Computed values

Crystal & System & Method & Remark & Shortest bond length Zn-O [Å] & Longest bond length Zn-O [Å] & Bond length Zn-N (to the adsorbate) [Å] \\
\hline
hydroxylated wurtzite ZnO(0001) (5.6 bridging OH/nm²) & surface Zn atom (bonded to 3 O, and to N of the adsorbate; 1.1 Å below the adsorbate-free surface's top heavy atom) beside the adsorbed product of the step O-H* + Hf(NMe2)4 → O-Hf(NMe2)3* + HNMe2, θ = 0.92 nm⁻² & r2SCAN+rVV10 & the slab has an unscreened polarization field; the product may have lower forms & 1.98 & 2.03 & 2.02 \\